Calculated properties

HSE06 ΔSCF on r2SCAN geometries gives Nb on Mo's site next to interstitial H in 2H-MoS2 [P63/mmc] (2H polytype, at the measured lattice, charge 0, atom: S with 1 H at 1.36 Å, 2 Mo at 2.38 Å and 1 Nb at 2.42 Å, 1.4 Å from the defect) (remark: such values missed their lab check, which had only other elements) a core-level S 2p binding-energy shift (relative to the perfect crystal) of 1.57 eV.
HSE06 ΔSCF on r2SCAN geometries predicts that interstitial H in zinc-blende ZnS [F-43m] (charge -1, atom: S with 4 Zn at 2.31 to 2.67 Å, 4.5 Å from the defect) (remark: such values missed their lab check, which had only other elements) has a core-level S 2p binding-energy shift (relative to the perfect crystal) of -0.69 eV.